Calculated properties

compound	symmetry	method	remark	magnetic moment [μB per atom]
TcZn3Mg12Te16	I-43m, No. 217	r²SCAN+rVV10	the magnetic order is undecided	0.2
Pt2NiHf3	Pnma, No. 62	DFT (r2SCAN)	-	0.0
ordered Ba0.5Sr0.5SiP2	I-4, No. 82	HSEsol	-	0.0
Fe2Cu2Si	Cmcm	DFT (r2SCAN)	-	1.0